Simulation summary

Q: What does rev-vdW-DF2 give for the reaction Ru(EtCp)(dmpd)* → Ru(CH3C(CH)CHC(CH2)CH3)(EtCp)* + H* on Ru(10-15) precovered with 11.8 H per nm² (1.69 nm² cell, dmpd: 2,4-dimethylpentadienyl) (remark: this method missed its lab check on clean surfaces' barriers)?
A: The reaction barrier measured from the adsorbed reactant is 0.17 eV, the apparent activation energy relative to the gas-phase reactant is -2.64 eV and the ΔΔE_TS (covered − clean, each vs. gas phase) is 1.17 eV.

Task: estimate the rev-vdW-DF2 result for the reaction SiH2I2* → SiHI2* + H* on Si-terminated CoSi2(111) precovered with 6.3 I per nm² (1.12 nm² cell) (remark: this method missed its lab check on clean surfaces' barriers; the layer has a lower arrangement that the search missed).
Answer: reaction barrier measured from the adsorbed reactant 0.91 eV and apparent activation energy relative to the gas-phase reactant 0.39 eV

Q: What does optB88-vdW//rev-vdW-DF2 give for the reaction Ir(cod)(Cp)* → Ir(Cp)* + cod* on Ir(211) precovered with 7.7 NH per nm² (1.82 nm² cell, cod: 1,5-cyclooctadiene) (remark: the same calculation in rev-vdW-DF2 missed its lab check on clean surfaces' barriers; an adsorbate's ring lies on the surface, and has nearly left its metal; DFT didn't follow the whole path)?
A: The reaction barrier measured from the adsorbed reactant is 2.05 eV.

Task: estimate the rev-vdW-DF2 result for CH3C(C)NC(CH2)NC(CH2)CH2* dissociating to CH3C(C)NCCH2* + CH2C(CH2)N* on Al/Cu-terminated η2 CuAl(001) in the b < c < a axis convention (remark: this method missed its lab check).
Answer: reaction barrier measured from the adsorbed reactant 1.23 eV